First-principles data

At the r²SCAN+D4 level, ordered HgSe$_{0.75}$S$_{0.25}$ [No. 2] (remark: doubtful: it includes the strain energy of another functional's geometry) shows a ΔE$_f$ of -0.21 eV/atom.
According to GGA-PBEsol, CoMnF$_6$ [No. 148] has a mean atomic volume of 11.4 A^3/atom.
According to vdW-DF2, HfTa$_2$Te$_6$ [No. 12] has a density of states within about 0.2 eV of the Fermi energy of 0.595 states/eV per atom.
According to PET-OMat-S (machine-learned potential), HfPdPb [No. 62] has a B$_0$ of 76 GPa.
According to vdW-DF-C09, K$_2$PdS$_2$ [No. 36] has a ΔE$_f$ of -1.17 eV/atom.
According to GGA-PBEsol, ScGaWO$_6$ [No. 163] has a conduction-band effective mass of 0.91 m_0.
At the TASK level, Ca$_4$GeTe$_2$S$_3$ [No. 5] shows a calculated direct band gap of 2.926 eV.
At the GGA-PBEsol level, LaAgW$_2$O$_8$ [No. 82] (+1.5% uniaxial strain along [110]) shows a strain energy of 0.525 meV/atom and a uniaxial stress σ (positive in tension) of 0.942 GPa.
At the r2SCAN meta-GGA level, Cs$_3$RbNa$_2$BiAs [No. 156] shows a cell parameter a of 5.680 Å, a lattice parameter c of 12.36 Å, a mass density of 3.915 g/cm³ and an average distance from each atom to its closest neighbor of 3.553 Å.
According to DD-RSH-CAM, BaPdSe$_2$O$_6$ [No. 15] has a calculated direct band gap of 5.819 eV.
At the r2SCAN meta-GGA level, TaCr$_5$ [No. 65] shows a density of states within about 0.2 eV of the Fermi energy of 0.564 states/eV per atom.
According to PET-OMat-S (machine-learned potential), Sc$_3$Pd$_4$Zn$_2$ [No. 12] has a mean atomic volume of 17.3 A^3/atom.
According to GW (G0W0 from r²SCAN), a sheet of Ge2SeTe (+1.5% uniaxial strain along a shortest lattice vector) has a calculated energy gap of 1.01 eV.
According to DFT-LDA, CaAl$_2$As$_2$ [No. 166] (+1.8% shear strain between [1-100] and [11-20]) has a strain energy of 1.156 meV/atom and a stress in shear of 0.920 GPa.
According to MACE-MPA-0 (machine-learned potential), PuPt [No. 166] (remark: not the ground state) has a mean atomic volume of 19.3 A^3/atom.
According to PET-OMat-S (machine-learned potential), MgNbNi2 [Fm-3m] has a Voigt–Reuss–Hill shear modulus of 55.82 GPa, an E$_{Hill}$ of 148.3 GPa, an elastic tensor component C$_{11}$ of 190.2 GPa, an elastic tensor component C$_{12}$ of 120.6 GPa, an elastic tensor component C$_{44}$ of 76.63 GPa and a polycrystalline Poisson's ratio ν (Hill average) of 0.328.
According to MACE-MPA-0+D3(BJ) (machine-learned potential), TiBr$_2$I$_2$ [No. 65] (+3.6% shear strain between [001] and [100]) (remark: doubtful: it relaxed to a cell whose proportions differ from the given one's by over 8%) has a strain energy of 1.020 meV/atom and a stress in shear of 0.287 GPa.
According to HSEsol, ZrSPo [No. 62] (+3% uniaxial strain along [100]) has a calculated energy gap of 0.00 eV.
At the GGA-PBEsol level, Y2FeC [Immm] (spins ferromagnetic) shows a mean atomic volume of 20.1 A^3/atom.
According to HSEsol, NiAgCu$_2$In$_2$ [No. 156] has a calculated energy gap of 0.00 eV.
At the revM11 level, K$_3$TaSeTe$_3$ [No. 160] (+0.5% uniaxial strain along [0001]) shows a calculated energy gap of 6.28 eV.
According to EAM (force field), FeNi$_2$ [No. 164] (remark: without LO-TO splitting) has a highest optical phonon frequency at Γ of 267 1/cm.
At the GGA-PBEsol level, ErCoIr$_4$ [No. 65] (at 10 GPa) shows a calculated energy gap of 0.00 eV.
At the PBEsol+DMFT level, Hf$_2$MnCo$_3$ [No. 166] shows a largest long-lived d-shell local moment in the paramagnetic state of 1.737 μB and a max. instantaneous d moment of 2.531 μB.
According to rev-vdW-DF2, LuHBrI [No. 164] has a B$_0$ of 29 GPa.
According to HSE12s+SOC, Ga$_5$PAs$_3$Sb [No. 44] has a conduction-band effective mass of 0.08 m_0.
At the HSE06 hybrid DFT level, V2Re2STe7 [P3m1] shows a density of states within about 0.4 eV of the Fermi energy of 0.299 states/eV per atom, a near-E$_F$ spin polarization of 79.37 % and a highest spin moment of any atom of 1.662 μB.
At the GGA-PBEsol level, cubic GdLa₆Se₈ [Fm3̄m] (-1.2% equibiaxial strain in (001)) shows a magnetization M of 0.45 μB/atom.
At the RPA@r²SCAN level, MgRhNiIn [F-43m] shows a ΔE$_f$ of -0.38 eV/atom.
According to DD-RSH-CAM, Ca2Ta2O7 [Fd-3m] (-1% uniaxial strain along [110]) has a calculated energy gap of 4.55 eV.
According to r2SCAN meta-GGA, Co5Pt2Pd [R3m] (spins ferromagnetic) has a calculated energy gap of 0.00 eV.
At the DFT-LDA level, TiSiGe [No. 43] (+3% uniaxial strain along [100]) shows a mean atomic volume of 14.6 A^3/atom.